Simulation summary

formula  case  theory  remark  result
Co/Si-terminated CoSi(100) with adsorbed SiCH₃  -  rev-vdW-DF2  -  adsorbate net charge from Bader charge analysis 0.35 e; adsorbate-induced work function change, one adsorbate per 1.17 nm² -0.36 eV; upper end of the adsorbate's harmonic vibrational spectrum 3032 cm-1
acetylacetone (enol) adsorbed on hydroxylated monoclinic HfO2(-111), with 2.3 terminal OH, 2.3 bridging OH and 2.3 H2O per nm²  coverage 0.76 per nm², intact  r2SCAN+rVV10  at best metastable, as a reacted form is lower in r2SCAN+rVV10  Q_Bader(adsorbate), net 0.04 e; adsorption-induced vacuum level shift -1.09 eV
MoCl₅ on Zn-precovered Mo(110) (14.3 Zn/nm²)  1.12 nm² cell  rev-vdW-DF2  -  adsorbate net charge from Bader charge analysis -1.30 e; ΔWF on adsorption 1.07 eV; upper end of the adsorbate's harmonic vibrational spectrum 360 cm-1
CH₃F/W(110), clean surface  coverage 0.88 per nm², intact  r2SCAN+rVV10  -  Q_Bader(adsorbate), net -0.04 e; adsorbate-induced work-function shift, Δφ -0.72 eV